Simulation summary

[DFT-r2SCAN] Be₂SeS (P4̄m2, #115): wavenumber of the most intense infrared band = 528 cm⁻¹, intensity of the strongest infrared line = 1388 km/mol, sum of infrared (IR) band intensities = 2139 km/mol, wavenumber of the highest-lying longitudinal polar phonon = 624 cm⁻¹
[r²SCAN+U and HSE06] VO2 (P-1): wavenumber of the highest-lying longitudinal polar phonon = 936 cm⁻¹
[DFT-r2SCAN] Sm₃CuSiS₇ (P6₃, #173): Sm root mean square displacement (1D RMSD) at 0 K = 0.035 angstrom, Cu root mean square displacement (1D RMSD) at 0 K = 0.048 angstrom, Si root mean square displacement (1D RMSD) at 0 K = 0.047 angstrom, S root mean square displacement (1D RMSD) at 0 K = 0.050 angstrom
[DFT-r2SCAN] Gd₂W₃O₁₂ (Pbcn, #60): F_vib including zero-point energy at 50 K = 65 meV per atom, F_vib including zero-point energy at 100 K = 61 meV per atom, F_vib including zero-point energy at 200 K = 45 meV per atom, F_vib including zero-point energy at 298 K = 21 meV per atom, F_vib including zero-point energy at 600 K = -88 meV per atom, F_vib including zero-point energy at 1000 K = -287 meV per atom